Computed values

According to PBEsol, GaN$_{5}$Sc$_{4}$ (I4/m) (remark: without LO-TO splitting) has a highest-frequency Γ mode without LO–TO splitting of 570 1/cm. At the EAM (force field) level, AgCu$_{2}$Ni (P2) ((001) in-plane biaxial strain of +1.5%) shows an elastic strain energy of 3.193 meV per atom and a half-trace of the in-plane stress tensor (compression negative) of 2.441 GPa. According to HSE06, a sheet of AgBr has a calculated energy gap of 3.09 eV. According to PBEsol, AlHf (P$\bar{6}$m2) (+1% uniaxial strain parallel to [1$\bar{1}$00]) has an average strain perpendicular to the loading direction of -0.362 %. According to GW (G0W0 from PBEsol), O$_{4}$SiSn (Cmmm) ((001) in-plane biaxial strain of +2%) has a calculated energy gap of 3.79 eV. At the r²SCAN level, cadmium telluride (CdTe) (+1% uniaxial strain parallel to [001]) shows a mass density of 5.641 g/cm3, a mean NN distance of 2.842 Å, a minimum distance from Cd to its nearest neighbors of 2.842 Å, a longest center-to-vertex distance in the Cd coordination polyhedron of 2.842 Å and an average strain perpendicular to the loading direction of -0.402 %. When unstrained CdTe (zincblende, F-43m) is measured, the density is 5.854 g/cm³. According to r²SCAN, B$_{3}$CoNi$_{2}$ (Cmcm) has a density of states N(E) averaged over approximately E$_{F}$ ± 0.4 eV of 0.372 states/eV per atom and an E − E(Amm2 ordering) of 0.775 meV per atom. According to PBEsol, AlN$_{6}$Sc$_{4}$Y (P4mm) has a formation energy of -1.81 eV atom⁻¹.